Ni2HfSb (space group P6_3/mmc, hexagonal) / DFT (PBEsol) / bulk elastic modulus: 169 GPa